Computed values

Formula  Symmetry  Functional  Result
trigonal BiInRuO$_6$  No. 163  r²SCAN  volume 12.8 Å³ per atom
monoclinic SrCa$_3$Cu$_2$O$_6$  No. 8  HSE  computed band gap 3.21 eV